Simulation summary

Sb$_3$AsSe$_6$ (space group P2$_1$/m, no. 11)
functional: r2SCAN+rVV10
EFG tensor eigenvalue V$_{zz}$ for As: -11.5 ×10²¹ V/m²
EFG asymmetry parameter η at the As site: 0.10
modulus of the arsenic nuclear quadrupole coupling e²Qq/h: 86.2 MHz
maximum arsenic nuclear quadrupole resonance (NQR) frequency: 43.2 MHz